{"compound": "monoclinic double perovskite Sr2HoNbO6", "system": "300 K", "method": "r²SCAN", "50% quantile of the κ_L-weighted phonon frequency distribution for a 100 nm grain size [1/cm]": 72, "90% quantile of the κ_L-weighted phonon frequency distribution for a 100 nm grain size [1/cm]": 223}